{"compound": "Ti-for-Al substitution at the coincidence-site-lattice interface of IrAl(110) with O-terminated α-quartz SiO₂(0001)", "system": "most favorable segregation site, 1 solute per 1.27 nm², supercell with 10:6 surface cells, rotation angle 0°, in-plane strains in SiO₂ of 1.4% and -0.6%", "method": "r2SCAN", "remark": "an idealized interface, with no sites tried inside the SiO2; the partner has distorted; the host has moments that may be an artifact", "shortest Ti-O distance from the solute [Å]": 1.82, "Bader charge of the Ti solute [e]": 1.97, "Voronoi volume of the Ti solute [Å³]": 12.8}
{"compound": "Ti substituting for Hf at the (011) twin boundary in monoclinic HfO₂", "system": "most stable site, charge 0, one solute atom per 1.13 nm²", "method": "r2SCAN", "shortest Ti-O distance from the solute [Å]": 1.82, "Bader charge of the Ti solute [e]": 2.29, "Voronoi volume of the Ti solute [Å³]": 8.9}